Simulation summary

rev-vdW-DF2 gives the reaction of adsorbed cyclo[CCHCHCHCHCH] with adsorbed O to adsorbed cyclo[CCCHCHCHCH] and OH on Ru(10-15) a C-H distance in the transition state (breaking bond) of 1.40 Å, a H-O distance in the transition state (forming bond) of 1.35 Å, a magnitude of the transition state's imaginary frequency (rigid slab) of 1557 cm-1, a net Bader charge on the adsorbate in the transition state of -1.31 e and a zero-point correction to the forward barrier of -0.15 eV.

rev-vdW-DF2 gives *CCHCHCHCCC → *CCCHCHCCC + *H over Mo(110) (remark: the barrier may be far too high, as the path may not begin at the reactant's lowest pose) a C-H distance in the transition state (breaking bond) of 1.51 Å, a magnitude of the transition state's imaginary frequency (rigid slab) of 843 cm-1, a net Bader charge on the adsorbate in the transition state of -2.91 e and a zero-point correction to the forward barrier of -0.13 eV.

rev-vdW-DF2 gives the reaction CH3CH2CH* → CH3CH2C* + H* on Rh(111) a C-H distance in the transition state (breaking bond) of 1.41 Å, a magnitude of the transition state's imaginary frequency (rigid slab) of 341 cm-1, a net Bader charge on the adsorbate in the transition state of -0.16 e and a zero-point correction to the forward barrier of -0.06 eV.

rev-vdW-DF2 gives the reaction tmeda* → CH3N(CH2)CH2CH2N(CH3)CH3* + H* on Ni/Si-terminated NiSi(111) (tmeda: tetramethylethylenediamine) a C-H distance in the transition state (breaking bond) of 1.91 Å, a magnitude of the transition state's imaginary frequency (rigid slab) of 326 cm-1, a net Bader charge on the adsorbate in the transition state of -0.20 e and a zero-point correction to the forward barrier of -0.22 eV.